First-principles data

Formula & Space group & System & Theory & Shortest defect bond length d_H-Be from a single-k-point calculation in the 104-site supercell [Å] \\
\hline
wurtzite BeO & P6$_3$mc & hydrogen interstitial next to a vacant oxygen site (H$_{\mathrm{i}}$–Va$_{\mathrm{O}}$), charge state -3, C1 symmetry & HSE06 at r2SCAN's lattice & 1.360 \\